First-principles data

[B(C4H4O6)(OH)] in water, trigonal planar, singlet, ligand bound by 2 alcohol O, protonated at carboxyl O ×2; ligand, in any protonation state: L-tartrate by ωB97M-V/SMD//B3LYP-D4 with no outer waters → IAO charge on B 0.98 e, intrinsic atomic orbital charge on the L-tartrate ligand -0.70 e, intrinsic atomic orbital (IAO) charge of the hydroxo ligand -0.28 e, net atomic charge of the most positive H from IAO population analysis 0.437 e
aqueous [B(H3SiO4)(OH)3]⁻, tetrahedral, singlet, ligand bound by 1 O, protonated at O ×3; ligand, in any protonation state: silicate by ωB97M-V/SMD//B3LYP-D4 with no outer waters → IAO charge on B 0.88 e, H3SiO4 ligand charge (IAO) -0.55 e, average IAO charge per hydroxide ligand -0.44 e, net atomic charge of the most positive H from IAO population analysis 0.419 e
[B(C3H3O4)(OH)2(H2O)] in water, tetrahedral, singlet, ligand bound by 1 carboxyl O, protonated at carboxyl O; ligand, in any protonation state: malonate by ωB97M-V/SMD//B3LYP-D4 with no outer waters → IAO charge on B 0.94 e, intrinsic atomic orbital charge on the malonate ligand -0.48 e, average IAO charge per hydroxide ligand -0.38 e, total IAO partial charge of the H₂O ligand 0.31 e, net atomic charge of the most positive H from IAO population analysis 0.454 e